DFT (r2SCAN) run on Pb5S2SeTe2 (I4mm) finished: density ρ = 7.607 g/cm³, mean nearest-neighbour (NN) spacing = 2.931 Å, unit-cell edge length a = 4.421 Å, lattice constant c = 32.03 Å, avg. 1NN shell distance (Pb site) = 3.095 Å
rVV10 run on C24H15NF6O8S8 (P-1, No. 2) finished: density ρ = 2.074 g/cm³, mean nearest-neighbour (NN) spacing = 1.336 Å, unit-cell edge length a = 7.338 Å, length of lattice vector b = 9.606 Å, lattice constant c = 10.32 Å, average distance from the N site to its 6 nearest neighbors = 1.863 Å
DFT (PBEsol) run on KInSe (Cmcm) finished: density ρ = 4.184 g/cm³, mean nearest-neighbour (NN) spacing = 2.933 Å, unit-cell edge length a = 4.001 Å, length of lattice vector b = 17.70 Å, lattice constant c = 5.223 Å, average distance from the Se site to its 2 nearest neighbors = 2.736 Å
DFT (PBEsol) run on La2AsSb (Imma) finished: density ρ = 6.348 g/cm³, mean nearest-neighbour (NN) spacing = 3.110 Å, unit-cell edge length a = 8.875 Å, length of lattice vector b = 12.57 Å, lattice constant c = 8.903 Å
DFT (r2SCAN) run on zinc-blende MgS finished: density ρ = 2.063 g/cm³, mean nearest-neighbour (NN) spacing = 2.452 Å, unit-cell edge length a = 5.662 Å, closest interatomic contact involving magnesium = 2.452 Å [expt.: a = 5.62 Å (zincblende); MgS (cubic, Fm-3m): density 2.68 g/cm³ (298 K)]
rVV10 run on C6H21AlN3P (Cc, No. 9) finished: density ρ = 1.115 g/cm³, mean nearest-neighbour (NN) spacing = 1.215 Å, unit-cell edge length a = 12.92 Å, length of lattice vector b = 11.18 Å, lattice constant c = 8.062 Å, conventional unit cell angle β = 98.92 °
DFT (PBEsol) run on Ca1 Ce2 O4 (Fd-3m, No. 227) finished: density ρ = 5.303 g/cm³, mean nearest-neighbour (NN) spacing = 2.329 Å, unit-cell edge length a = 9.874 Å, average distance from the Ce site to its 6 nearest neighbors = 2.373 Å
DFT (r2SCAN) run on Al3 Ga2 In1 Sb6 (R3, No. 146) finished: density ρ = 4.889 g/cm³, mean nearest-neighbour (NN) spacing = 2.676 Å, unit-cell edge length a = 7.603 Å, lattice constant c = 21.69 Å, average distance from the Sb site to its 4 nearest neighbors = 2.697 Å
rev-vdW-DF2 run on Se (C2/c, No. 15) finished: density ρ = 4.503 g/cm³, mean nearest-neighbour (NN) spacing = 2.387 Å, unit-cell edge length a = 13.88 Å, length of lattice vector b = 10.61 Å, lattice constant c = 8.611 Å, conventional unit cell angle β = 113.2 ° [expt.: Se (hexagonal (metallic), P3121): density 4.79 g/cm³]
DFT (r2SCAN) run on Co1 Ge1 Mn1 Pt1 (F-43m, No. 216) finished: density ρ = 11.54 g/cm³, mean nearest-neighbour (NN) spacing = 2.613 Å, unit-cell edge length a = 6.034 Å, average distance from the Pt site to its 8 nearest neighbors = 2.613 Å
DFT (r2SCAN) run on Cd1 La6 Si1 Zn4 (Cmmm, No. 65) finished: density ρ = 6.342 g/cm³, mean nearest-neighbour (NN) spacing = 3.185 Å, unit-cell edge length a = 5.314 Å, length of lattice vector b = 16.05 Å, lattice constant c = 7.584 Å, average distance from the La site to its 14 nearest neighbors = 3.490 Å
DFT (r2SCAN) run on Ag8 In1 (I4/mmm, No. 139) finished: density ρ = 10.16 g/cm³